DFT results

r2SCAN+D3(BJ)-ATM gives BaSr2Au3O6 (barium strontium gold oxide) [C2/m] a V/N of 20.7 Å3/atom.